| Compound | Symmetry | System | Functional | Remark | Result |
|---|---|---|---|---|---|
| Cs2PdSb2 | Cmcm | (010) surface, 7.5 Å film | HISS | doubtful: it includes the strain energy of another functional's geometry | specific surface energy 0.15 J/m2 |
| CaBi | P4/mmm, no. 123 | neutral Bi_i, supercell size: 32 atoms, chemical potential limit: Bi-rich | DFT-r2SCAN | doubtful | formation energy E_f 1.55 eV |
| Sc2HfB6 | P6/mmm | neutral B vacancy, 27-atom cell | DFT-PBEsol | - | DOS within ~0.4 eV of EF 0.309 states/eV per atom |
| Pd6Al5 | C2/m, no. 12 | Cd_Pd (13-fold site), substituted fraction x = 1/18 | DFT-HSE06 | doubtful: a label or description may not fit the structure that was computed | DOS within ~0.4 eV of EF 0.306 states/eV per atom |
| hafnium triselenide (HfSe3) | P21/m, no. 11 | Mg_Hf, 12.5% Mg doping | r²SCAN+rVV10 | - | lattice parameter a 5.429 Å; unit cell dimension b 3.689 Å; length of lattice vector c 9.552 Å; change in cell volume per atom 0.407 % |
| In3TeSeS2 | P-1, no. 2 | - | mBEEF | - | DOS within ~0.4 eV of EF 0.204 states/eV per atom |
| Zr3C2N | - | (10-10) film, about 8 Å thick ({211} on the underlying cubic axes) | DFT-r2SCAN | - | electron work function 4.08 eV |
| PbFCl-type terbium oxychloride | - | (100) surface plane, slab thickness = 3.9 Å | DFT-r2SCAN | - | specific surface energy 0.43 J/m2 |
| InAl4PSb4 | I-4, no. 82 | - | WC | doubtful: it includes the strain energy of another functional's geometry | E_f -0.20 eV/atom |
| ScRhCuAl | F-43m, no. 216 | (110) surface plane, slab thickness = 6.5 Å | DFT-PBEsol | - | electron work function 4.06 eV |
| indium nitride (InN) | F-43m, no. 216 | Br_N, substituted fraction x = 1/16 | optB86b-vdW | doubtful: it includes the strain energy of another functional's geometry | substitutional energy 0.88 eV |
| MgRuAs | Pnma, no. 62 | - | DFT-r2SCAN | - | lattice parameter a 6.637 Å; unit cell dimension b 4.058 Å; length of lattice vector c 7.176 Å |
| Ba3Nb2TiO9 | P-3m1, no. 164 | neutral V_O (next to 2 Nb), 30-site supercell | DFT-PBEsol | - | DOS within ~0.4 eV of EF 0.335 states/eV per atom |
| RbKMgCl4 | I4mm, no. 107 | Sb_Mg, substituted fraction x = 1/5 | DD-RSH-CAM | - | calculated occupied-unoccupied gap 4.027 eV; total magnetization of the cell 1 Bohr magnetons; maximum local spin moment 0.412 Bohr magnetons |
| ZnCd3SSe2Te | Amm2, no. 38 | - | DFT-PBEsol | - | bulk elastic modulus 52 GPa |
| Ti4CSb2 | I4/mmm, no. 139 | (001) surface plane, slab thickness = 14.0 Å | DFT-HSE06 | - | DOS within ~0.2 eV of EF 0.534 states/eV per atom |